DFT results

According to rev-vdW-DF2, 2H-TaS2 (space group P63/mmc) has a near-Fermi-level density of states (DOS, window half-width ≈ 0.2 eV) of 0.797 states/eV per atom and a relative energy vs. the P$\bar{6}$m2 polymorph of 3.58 meV per atom.

At the LAK level, AuZrF$_6$ (space group No. 225) shows a near-Fermi-level density of states (DOS, window half-width ≈ 0.2 eV) of 0.777 states/eV per atom.

At the DFT (PBEsol) level, IrNi6Ag (space group P4/mmm) shows a near-Fermi-level density of states (DOS, window half-width ≈ 0.2 eV) of 1.659 states/eV per atom, a DOS spin polarization near E$_F$ of -22.57 % and a largest single-site spin moment (m$_{max}$) of 0.448 μB.

According to OFR2, Lu$_3$C$_2$ (space group No. 164) has a near-Fermi-level density of states (DOS, window half-width ≈ 0.2 eV) of 0.550 states/eV per atom.

At the HSE06 hybrid DFT level, SnTi$_2$S$_4$Te$_2$ (space group No. 8) shows a near-Fermi-level density of states (DOS, window half-width ≈ 0.2 eV) of 0.179 states/eV per atom.

At the OFR2 level, Nb$_5$Ge (space group No. 189) shows a near-Fermi-level density of states (DOS, window half-width ≈ 0.2 eV) of 0.911 states/eV per atom.

According to WC, CrMn3Ni2 (space group Amm2) has a near-Fermi-level density of states (DOS, window half-width ≈ 0.2 eV) of 1.327 states/eV per atom.

According to BLYP, Ba2Cu4Sn3Bi (space group P-4m2) (+2% biaxial strain in the (100) plane) (remark: doubtful) has a near-Fermi-level density of states (DOS, window half-width ≈ 0.2 eV) of 0.555 states/eV per atom.

According to PBEsol+SOC, Pt$_6$CrHf (space group No. 123) has a near-Fermi-level density of states (DOS, window half-width ≈ 0.2 eV) of 0.950 states/eV per atom, a largest single-site spin moment (m$_{max}$) of 2.891 μB and a max. abs. orbital moment on a single atom of 0.137 μB.

According to r²SCAN+SOC, Na2Hg2CaBi2 (space group R-3m) has a near-Fermi-level density of states (DOS, window half-width ≈ 0.2 eV) of 0.331 states/eV per atom.

According to DFT (PBEsol), BaVSe3 (space group Pm-3m) has a near-Fermi-level density of states (DOS, window half-width ≈ 0.2 eV) of 0.960 states/eV per atom, a DOS spin polarization near E$_F$ of 62.34 % and a largest single-site spin moment (m$_{max}$) of 1.029 μB.

At the r2SCAN meta-GGA level, Sn$_2$CoMn$_3$V$_2$ (space group No. 160) (remark: doubtful: the average over energy may be far from the value at the Fermi level itself, and can even change the other way) shows a near-Fermi-level density of states (DOS, window half-width ≈ 0.2 eV) of 0.205 states/eV per atom.

According to r²SCAN+rVV10, CoMo$_7$ (space group No. 229) has a near-Fermi-level density of states (DOS, window half-width ≈ 0.2 eV) of 0.676 states/eV per atom, a DOS spin polarization near E$_F$ of 22.47 % and a largest single-site spin moment (m$_{max}$) of 1.828 μB.

According to TASK, PdAu3Sn6 (space group P3m1) (-2.4% biaxial strain in the (0001) plane) (remark: doubtful: the average over energy may be far from the value at the Fermi level itself, and can even change the other way) has a near-Fermi-level density of states (DOS, window half-width ≈ 0.2 eV) of 0.380 states/eV per atom.

At the optPBE-vdW level, NiZrGe (space group No. 129) (under 10 GPa pressure) shows a near-Fermi-level density of states (DOS, window half-width ≈ 0.2 eV) of 0.486 states/eV per atom.

According to DFT-LDA, Al$_2$Rh$_3$Fe (space group No. 123) (biaxially strained by -2.4% in the (001) plane, cell otherwise fixed) has a near-Fermi-level density of states (DOS, window half-width ≈ 0.2 eV) of 0.467 states/eV per atom, a DOS spin polarization near E$_F$ of -55.42 %, a largest single-site spin moment (m$_{max}$) of 2.880 μB, an orbital magnetic moment of the most magnetic element of 0.066 μB, a strain energy of 24.12 meV per atom and an average of the two in-plane principal stresses (tension taken as positive) of -13.32 GPa.

According to rVV10, Hf2VW3 (space group P4/mmm) has a near-Fermi-level density of states (DOS, window half-width ≈ 0.2 eV) of 1.305 states/eV per atom.

At the DFT-LDA level, AlCuW (space group No. 74) shows a near-Fermi-level density of states (DOS, window half-width ≈ 0.2 eV) of 0.325 states/eV per atom.

According to v2-sregTM, TaZrHfSe$_6$ (space group No. 8) (in the HfZrTaS$_6$ lattice) has a near-Fermi-level density of states (DOS, window half-width ≈ 0.2 eV) of 0.301 states/eV per atom.

At the DFT (PBEsol) level, AlTa (space group No. 123) shows a near-Fermi-level density of states (DOS, window half-width ≈ 0.2 eV) of 0.386 states/eV per atom and a ⟨v$_F$⟩ of 5.717 10⁵ m/s.

According to MS2, Ir$_2$Sc$_4$Cd (space group No. 166) has a near-Fermi-level density of states (DOS, window half-width ≈ 0.2 eV) of 0.661 states/eV per atom.

According to rVV10, CoSrSb (space group No. 194) (remark: doubtful) has a near-Fermi-level density of states (DOS, window half-width ≈ 0.2 eV) of 1.108 states/eV per atom.

At the optPBE-vdW level, Sb3Ga2N5 (space group I-4m2) shows a near-Fermi-level density of states (DOS, window half-width ≈ 0.2 eV) of 0.205 states/eV per atom.

According to HSE06 hybrid DFT, GaPt$_3$Y$_4$ (space group No. 25) (biaxial ε$_∥$ = +2%, (001) plane) has a near-Fermi-level density of states (DOS, window half-width ≈ 0.2 eV) of 0.531 states/eV per atom, a strain energy of 7.076 meV per atom and an average of the two in-plane principal stresses (tension taken as positive) of 2.258 GPa.

At the r2SCAN meta-GGA level, Pt$_6$HfY (space group No. 123) shows a near-Fermi-level density of states (DOS, window half-width ≈ 0.2 eV) of 0.445 states/eV per atom.

At the DFT-LDA level, Al$_2$Ag$_2$Y (space group No. 139) shows a near-Fermi-level density of states (DOS, window half-width ≈ 0.2 eV) of 0.524 states/eV per atom.

According to HISS, Sb$_2$InSn (space group No. 123) (biaxial ε$_∥$ = -2%, (001) plane) (remark: doubtful: the k-mesh, or the interpolation on it, may be too coarse) has a near-Fermi-level density of states (DOS, window half-width ≈ 0.2 eV) of 0.426 states/eV per atom and a ⟨v$_F$⟩ of 9.541 10⁵ m/s.

At the DFT (PBEsol) level, Y3SiN (space group Cmcm) (+1% biaxial strain in the (001) plane) shows a near-Fermi-level density of states (DOS, window half-width ≈ 0.2 eV) of 0.913 states/eV per atom, a strain energy of 1.718 meV per atom and an average of the two in-plane principal stresses (tension taken as positive) of 1.552 GPa.

According to DFT (PBEsol), CuPtF$_4$ (space group No. 71) (remark: doubtful) has a near-Fermi-level density of states (DOS, window half-width ≈ 0.2 eV) of 0.520 states/eV per atom.

At the r2SCAN meta-GGA level, Ti2Co4GeAl (space group P4/mmm) shows a near-Fermi-level density of states (DOS, window half-width ≈ 0.2 eV) of 0.329 states/eV per atom, a DOS spin polarization near E$_F$ of 97.88 % and a largest single-site spin moment (m$_{max}$) of 1.041 μB.

According to DFT-LDA, AgF$_2$ (space group No. 64) (biaxially strained by +1.5% in the (010) plane, cell otherwise fixed) has a near-Fermi-level density of states (DOS, window half-width ≈ 0.2 eV) of 0.555 states/eV per atom, a strain energy of 3.911 meV per atom and an average of the two in-plane principal stresses (tension taken as positive) of 3.162 GPa.

At the HSE06 hybrid DFT level, W$_7$Nb (space group No. 123) (uniaxial [110] strain of +1.2%) shows a near-Fermi-level density of states (DOS, window half-width ≈ 0.2 eV) of 0.294 states/eV per atom, a strain energy of 3.221 meV per atom and an axial stress under uniaxial loading (tensile positive) of 5.372 GPa.